First-principles data

transition-state theory on ωB97M-V//PBE0-D3(BJ) gives the gas-phase reaction AlCl2(OEt) → AlHCl2 + MeCHO (remark: not checked against measurements; the saddle lies below the separated products) a log10 of the high-pressure-limit rate constant in s⁻¹ at 200 °C of -3.2, a log10 of the high-pressure-limit rate constant in s⁻¹ at 300 °C of -0.3 and a log10 of the high-pressure-limit rate constant in s⁻¹ at 400 °C of 1.7.
CCSD(T)//ωB97X-D3(BJ) predicts that the capture of a free electron by vapor-phase GeF3(OH) with dissociation to GeF3⁻ + OH (remark: not checked against measurements) has a thermochemical threshold at 0 K of 0.80 eV.
ωB97M-V/C-PCM//B3LYP-D4 gives the aqueous cleavage of the Si-H bond of SiH(SiH3)2-H (a cluster model of silicon) by OH⁻ (2 further explicit waters, etchant at 1 mol/L, associative path) (remark: this method missed its lab check; rough, as its top isn't a saddle) a Gibbs free energy of activation ΔG‡ at 25 °C for the greatest climb from the reactants or any previously reached minimum of 49.9 kJ mol⁻¹ and a lg(k/s⁻¹) per bond from Eyring theory at 25 °C and c(etchant) = 1 mol/L of 4.1.
HSE06 on r²SCAN geometries predicts that a Zn atom (bonded to 4 O; 3.28 Å from the defect) at interstitial H (charge -1; as H on metal; nearest metals In at 1.8 Å, In at 2.0 Å, Ga at 2.8 Å, Zn at 3.3 Å and Zn at 3.4 Å) in amorphous In-Ga-Zn-O (In:Ga:Zn = 4:2:3) (remark: such values missed their lab check; a learned potential made the glass; usually not the lowest form at this charge; includes a lasting rearrangement of the glass) has an electric quadrupole interaction constant C_Q(⁶⁷Zn) of 27.7 MHz.
CCSD(T)//ωB97X-D3(BJ) predicts that the gas-phase dissociative electron attachment e⁻ + CF3NO → CF3 + NO⁻ (parent molecule: trifluoronitrosomethane) (remark: not checked against measurements) has a thermochemical threshold at 0 K of 1.71 eV.
r²SCAN + spin-orbit coupling predicts that BaCuSb [#194] (r2SCAN lattice parameters and atomic positions) (remark: without dispersion, so weakly bound layers or chains may lie too far apart; its Fermi surface is small, so slight doping could change this greatly; it has a gap, or nearly one, in some functional, so may be no metal) has a ρ₀λ product along a (constant mean free path approximation) of 278 ×10⁻¹⁶ Ω m², a ρλ along the c axis at constant λ of 635 ×10⁻¹⁶ Ω m² and a ρλ product (constant mean free path, from the direction-averaged conductivity) of 342 ×10⁻¹⁶ Ω m².
HSE06 (relaxed in HSE06) gives one absorbed water molecule (undissociated or split into a hydroxyl pair) in amorphous InGaZnO4 prepared at a cooling rate of 3 K/ps (at a site beside a void where it rests at charge 0 as two hydroxyls, with O bonded to Ga at 1.92 Å, Zn at 1.96 Å, and O bonded to Ga at 1.92 Å, Zn at 2.06 Å, In at 2.28 Å, Fermi level at the conduction band minimum, against water vapour) (remark: a learned potential made the glass; not checked against measurements, and a related check on crystals missed; without dispersion; one site in one model) a ΔEf (charge 0) of -1.29 eV.
a collision-limit estimate on r²SCAN-D4//PBE0-D3(BJ) gives the gas-phase reaction CoCp(CO)(SMe2) → CoCp(CO) + Me2S (remark: not checked against measurements; a ground state's spin is unsure) a log10(k∞,max/s⁻¹) at 200 °C of 7.7, a log10(k∞,max/s⁻¹) at 300 °C of 9.8 and a log10(k∞,max/s⁻¹) at 400 °C of 11.3.
ωB97X-D3(BJ) predicts that the activated complex in the gas-phase reaction between WCl5 and cyclic OSiH2OSiH2 yielding W(OSiH2OSiH2Cl)Cl4 (doublet path; second reactant: a molecular model of a siloxane ring of two Si; surface modeled: silica) has a breaking tungsten–chlorine bond distance of 2.50 Å, a Mayer bond order (MBO) of the W–Cl bond being broken of 0.53, a breaking silicon–oxygen bond distance of 1.94 Å, a Mayer bond order (MBO) of the Si–O bond being broken of 0.53, a r(W–O) for the bond being formed of 1.97 Å and a Mayer bond order of the incipient W···O bond of 0.66.
transition-state theory on r²SCAN+rVV10 predicts that the reaction [C4H7O2]* + Hf(NMe2)4 → NMe2* + [C4H7O2]Hf(NMe2)3 (Hf(NMe2)4 = tetrakis(dimethylamido)hafnium) at a full inhibitor layer of butanoic acid (bound by nPrCOOH + OH* → C4H7O2* + H2O; 3.4 per nm²) on a-SiO2 (4.1 OH/nm²) (A = 1.45 nm², P = 10 Pa) (remark: not checked against measurements; an unconfirmed saddle; one patch of a glass that a learned potential made; the slab has a lower form; with estimated vibrations) has a log₁₀ of the Arrhenius prefactor for the surface reaction starting from the adsorbed state, in s⁻¹, at 250 °C of 10.1 and a log10 of the rate constant from the adsorbed state in s⁻¹ at 250 °C of -3.9.
DD-PBE0 on HSE06 geometries predicts that a native Ge interstitial in diamond-cubic germanium [#227] (at the measured lattice, charge +1, spin 1/2, about Cs symmetry, nucleus: Ge with 4 Ge at 2.43 to 2.50 Å, 3.63 Å from the atom with the most spin) (remark: this charge is never the stable one) has a Voronoi atomic spin population ρ of 0.062 electrons.
DFT-HSE06 predicts that Ag on C's site in C [Fd-3m] (in its lowest form at each charge) (remark: the spin is unsure; it may have changed its form) has a change in defect formation energy at +1% strain under uniaxial stress along [110] for charge state -1, most favorable orientation, Fermi level at the VBM of -543 meV.